First-principles data

Formula  Space group  Case  Method  Result
Ge7Nb10  P-31m, #162  (11-20) slab, 7.8-Å-thick slab  HSE12s  electronic density of states near the Fermi level (within about 0.2 eV) 0.447 states/eV per atom
IrSiTe  P21/c, #14  -  PBEsol  vt (polycrystal) 2.968 km s⁻¹; Debye temperature (elastic) 366.2 K
Eu2I2O  Ibam, #72  -  HSE06  calculated largest eigenvalue gap in the neighborhood of the Fermi level 1.397 eV; calculated highest occupied to lowest unoccupied eigenvalue gap 1.397 eV; maximum site-projected spin moment 6.798 μB
AlIn2N3  I-4m2, #119  (100) slab, 10.1-Å-thick slab  PBEsol  electron affinity 4.70 eV